Calculations on BaSrO4 (C2/m) (at 16 GPa) with TASK yield a median energy of the optical transitions of 12.62 eV. With DD-PBE0, we obtain for carbon dioxide (R3̄m) (at 0.5 GPa) (remark: doubtful: the result may have an error that comes from the set-up or the analysis) a median energy of the optical transitions of 16.52 eV. Calculations on RaPtCl₆ (R3̄m) (biaxially strained by +0.75% in the (0001) plane) with SG4 yield a median energy of the optical transitions of 5.998 eV, an energy relative to the unstrained cell of 0.036 meV/atom and a mean in-plane stress, positive in tension of 0.141 GPa. Calculations on SbGaO3 (Pnma) with HSE06+BSE yield a median energy of the optical transitions of 6.112 eV. Calculations on MgHfSi2O7 (C2) with SCAN+rVV10 yield a median energy of the optical transitions of 11.94 eV. Calculations on Al4CO4 (Cmc21) with MGGAC yield a median energy of the optical transitions of 10.38 eV. With r²SCAN, we obtain for Li₇TaO₆ (R3) (+2.25% [0001]/[112̄0] shear strain) a median energy of the optical transitions of 9.721 eV, an energy relative to the unstrained cell of 1.176 meV/atom and a shear stress of 1.929 GPa. With r²SCAN, we obtain for Sn₃GeO₈ (Immm) a median energy of the optical transitions of 9.790 eV.